First-principles data

clean (110) surface of NiAl, surface Al atom (bonded to 6 Ni and 4 Al, and to C of the adsorbate; level with the adsorbate-free surface's top heavy atom) beside intact adsorbed CH2, coverage 1.08 per nm² by r2SCAN+rVV10 -> smallest bond length d(Al–Ni) 2.43 angstrom, max. Al-Ni bond distance 2.55 angstrom, shortest Al–Al bond length 2.83 angstrom, upper end of the Al–Al bond-length range 2.96 angstrom, Al–C(ads) bond length 2.07 angstrom